First-principles data

compound, space group, system, theory, result
Ni₅SnSe₂, #139, -, r²SCAN+rVV10, formation energy per atom -0.3 eV/atom
(1 0 0)-oriented LaMnFeSi₂ surface, #119, 5.9 Å slab, GGA-PBEsol, net magnetization 0.7 μ_B/atom
wurtz-stannite AgCd₂GaS₄, -, "Ni_{Ga}, 1 of 4 replaced", r²SCAN, energy of substitution 2.2 eV
MoPd₂Ge₃, #26, "neutral Mo_{Pd} (5-fold site), 24 atoms per supercell", AM05, D(E) averaged from about 0.4 eV below to about 0.4 eV above EF 0.431 states/eV per atom